Calculated properties

When NaPaAs2 (R-3m) is calculated with r2SCAN+rVV10, the electron mass (in the ab plane) is 9.8 m_e and the electron mass (along c) is 2.6 m_e.